formula	symmetry	method	average volume per atom [A^3/atom]
intermetallic Th2Co3Au	P-6m2, no. 187	DFT-r2SCAN	20.1